First-principles data

r2SCAN predicts that Y4PdGe8 (Pmm2, No. 25) has a worst-axis resistivity scaling figure of merit ρ0 × λ of 78.5 ×10⁻¹⁶ Ω m².

r2SCAN gives LaCuZnGe2 (I-4m2, No. 119) a σ_abs/V for a small spherical nanoparticle in water at λ = 400–700 nm of 13 μm²/μm³ and a σ_abs/V for a small spherical nanoparticle in water at λ = 700–1350 nm of 5.0 μm²/μm³.